DFT results

- intermetallic AuInSn [P4_2/mmc]: DFT-PBEsol bulk elastic modulus 74 GPa
- TiAl3-type InPd3 [I4/mmm], Ir on the In site, 1 out of 8: DFT (r2SCAN) cell parameter a 4.050 Å, cell length c 7.706 Å, ⟨d⟩ from the doped site to its 12 NNs 2.774 Å, lattice volume change on a per-atom basis -1.117 %
- CdHg4SSe4 [Imm2]: DFT-PBEsol bulk elastic modulus 53 GPa
- intermetallic MgScHf(100) surface [P4/nmm], 6.3 Å thick film: BEEF-vdW (remark: doubtful: it includes the strain energy of another functional's geometry) surface energy γ 1.41 J m⁻²
- intermetallic TiTaWAl, film with its surfaces parallel to the (110) planes, roughly 12 Å in thickness, outermost Al sites occupied by Ag: DFT (r2SCAN) N(E) within ~0.2 eV of E_F 0.664 states/eV per atom
- magnesium yttrium cobalt oxide (MgY2CoO6) [R-3], (11-20) slab, 8.1 Å thick film: DFT (r2SCAN) largest on-site spin moment 2.128 μ_B
- gold tin indium selenide (AuSnInSe3) [Cmcm], (110) slab, 11.5 Å thick film: DFT (r2SCAN) surface energy γ 0.34 J m⁻²
- Ga3Al2As2Sb3 [I-4m2], (100) surface, 4.2 Å film: HLE17 (remark: doubtful: the cells may differ in a second way, such as a distortion that only some of them made, so their differences needn't come from the stated change) IP 6.10 eV